First-principles data

* substrate-free HfO<sub>2</sub> film 8 cation layers thick, cut parallel to the (-101) plane of the monoclinic P21/c crystal, H<sub>2</sub>O uptake: 3 per 35 Å² per face: one-shot HSE06 on r2SCAN+rVV10 orbitals and geometries (remark: this method missed its lab check; sensitive to the arrangement of H; the k-mesh can miss a band edge) ionization energy (IE) from the bulk VBM to the mean vacuum level of the two faces 7.04 eV
* a free-standing (-111) film of 6 cation layers cut from monoclinic (P21/c) ZrO2, bare, doped with 1 Hf for Zr per 44 Å² cell, dopants in the outermost cation layer: one-shot HSE06 on r2SCAN+rVV10 orbitals and geometries (remark: not checked against measurements; the k-mesh can miss a band edge) ionisation energy I for the face near the dopant sites 7.62 eV, IE (face away from the dopants) 7.56 eV, electron affinity of the surface near the dopants 2.57 eV, electron affinity E<sub>ea</sub> of the film face away from the dopants 2.51 eV, calculated energy band gap (counting any surface states) 5.05 eV